When In6Cu2YLa (Amm2) is calculated with PET-MAD-S 1.6 (machine-learned potential), the shear sound speed (polycrystalline) is 2.060 km/s and the ΘD (elastic) is 241.1 K. We ran r2SCAN on Al4Ga3InEu2Ba2 (I4mm) and found that its shear sound speed (polycrystalline) is 2.133 km/s and its ΘD (elastic) is 234.3 K. When CuRh2Ta (Pmmm) is calculated with HSE06, the shear sound speed (polycrystalline) is 2.723 km/s and the ΘD (elastic) is 373.9 K. We ran PBEsol on SnCdPbMgTe4 (P2/m) and found that its shear sound speed (polycrystalline) is 1.794 km/s and its ΘD (elastic) is 193.3 K. We ran HSE06 on CdCu2SiO4 (C2/m) and found that its shear sound speed (polycrystalline) is 2.942 km/s and its ΘD (elastic) is 434.3 K. We ran MACE-MPA-0 (machine-learned potential) on InGa5Te4 (Cm) and found that its shear sound speed (polycrystalline) is 1.700 km/s and its ΘD (elastic) is 187.5 K. When YHgOSe (C2) is calculated with r2SCAN (remark: doubtful), the shear sound speed (polycrystalline) is 1.746 km/s and the ΘD (elastic) is 207.6 K. We ran HISS on SnCsH2Br (Cm) and found that its shear sound speed (polycrystalline) is 1.027 km/s and its ΘD (elastic) is 110.3 K. We ran MACE-MPA-0 (machine-learned potential) on Be4Te3O (P-43m) and found that its shear sound speed (polycrystalline) is 2.586 km/s and its ΘD (elastic) is 332.2 K. We ran PBEsol on Ge4TeSeS4 (P1) and found that its shear sound speed (polycrystalline) is 1.214 km/s and its ΘD (elastic) is 126.7 K. We ran PBEsol on MgCa2Se3 (Immm) and found that its shear sound speed (polycrystalline) is 2.968 km/s and its ΘD (elastic) is 341.3 K. We ran PBEsol on Ta3NbNi4Ga4 (P-43m) and found that its shear sound speed (polycrystalline) is 3.022 km/s and its ΘD (elastic) is 404.1 K. We ran PBEsol on PdSe5 (P2/m) and found that its shear sound speed (polycrystalline) is 1.940 km/s and its ΘD (elastic) is 234.2 K. We ran PET-OMat-S (machine-learned potential) on Sc4PAsBiSb (P2/m) and found that its shear sound speed (polycrystalline) is 2.540 km/s and its ΘD (elastic) is 297.4 K. We ran GAM on KAg2Cl3 (Immm) and found that its shear sound speed (polycrystalline) is 1.323 km/s and its ΘD (elastic) is 146.5 K. When MgCa (Cmmm) is calculated with PBEsol, the shear sound speed (polycrystalline) is 3.016 km/s and the ΘD (elastic) is 319.8 K. We ran PBEsol on Au2RbCs3P2 (Pm) and found that its shear sound speed (polycrystalline) is 1.074 km/s and its ΘD (elastic) is 112.4 K. We ran PBEsol on Ni2CuIn (P4/mmm) and found that its shear sound speed (polycrystalline) is 2.727 km/s and its ΘD (elastic) is 388.7 K. We ran PBEsol on Rb2RuClBr5 (I4mm) and found that its shear sound speed (polycrystalline) is 1.234 km/s and its ΘD (elastic) is 132.4 K. We ran r2SCAN on chromium tetraboride (CrB4) (Pnnm) and found that its shear sound speed (polycrystalline) is 8.044 km/s and its ΘD (elastic) is 1353 K. We ran PBEsol on CaMgZn2Bi2N6 (P1) and found that its shear sound speed (polycrystalline) is 2.522 km/s and its ΘD (elastic) is 343.0 K. We ran PBEsol on RhNaF6 (R-3) and found that its shear sound speed (polycrystalline) is 1.334 km/s and its ΘD (elastic) is 175.0 K. We ran PBEsol on Mg2CdZnSeS3 (Cm) and found that its shear sound speed (polycrystalline) is 2.346 km/s, its ΘD (elastic) is 276.3 K and its reciprocal of the direction-averaged inverse hole effective mass is 0.448 mₑ. We ran PBEsol on MgHg2Zn2S5 (Imm2) and found that its shear sound speed (polycrystalline) is 2.008 km/s and its ΘD (elastic) is 239.2 K. When CdZn3SeS3 (Amm2) is calculated with PBEsol, the shear sound speed (polycrystalline) is 2.389 km/s and the ΘD (elastic) is 287.7 K. When BiHf4Zn4Sb3 (I4mm) is calculated with PET-OMAD-S (machine-learned potential), the shear sound speed (polycrystalline) is 1.964 km/s and the ΘD (elastic) is 237.0 K. When FeIr4 (I4/m) is calculated with PBEsol (remark: not the ground state), the shear sound speed (polycrystalline) is 3.100 km/s and the ΘD (elastic) is 430.1 K. We ran PBEsol on GaAl4P5 (R3m) and found that its shear sound speed (polycrystalline) is 4.166 km/s and its ΘD (elastic) is 505.1 K. When Hg3ZnSSe2Te (Pmm2) is calculated with PET-OMAD-S (machine-learned potential), the shear sound speed (polycrystalline) is 1.407 km/s and the ΘD (elastic) is 156.7 K. When GaIrS (Pmn2_1) is calculated with PBEsol, the shear sound speed (polycrystalline) is 2.968 km/s and the ΘD (elastic) is 390.1 K. We ran PBEsol on RhY2Si (Amm2) and found that its shear sound speed (polycrystalline) is 2.234 km/s and its ΘD (elastic) is 270.4 K. We ran PBEsol on In3GaAl3P7 (R3m) and found that its shear sound speed (polycrystalline) is 3.237 km/s and its ΘD (elastic) is 380.7 K.